{"formula": "bare (100) face of TiN", "case": "surface Ti atom (bonded to 5 N, and to N of the adsorbate; level with the adsorbate-free surface's top heavy atom) beside intact adsorbed Sn(NMe2)4, coverage 0.86 × 10¹⁴ cm⁻²", "xc": "RPBE ΔSCF on r²SCAN+rVV10 geometries", "remark": "its lab check passed, but had no case like this; at best metastable, as a reacted form is lower", "Ti 2p3/2 relative binding energy (substrate line set to zero) [eV]": 0.16}
{"formula": "hydroxylated anatase TiO2(001) surface (4.7 terminal OH/nm²)", "case": "Ti atom (bonded to 4 Cl, and to O of the surface) of intact adsorbed TiCl4, coverage 0.78 × 10¹⁴ cm⁻²", "xc": "HSE06 ΔSCF on r²SCAN+rVV10 geometries", "remark": "not checked against measurements; the real surface's full reconstruction is left out; a bond of the surface opens; less sure, as electrons probably drifted into a level that the hole pulls down; less sure for a transition metal in a compound", "Ti 2p3/2 binding energy shift relative to Ti bonded to 4 Cl in gas-phase TiCl4 [eV]": -1.19}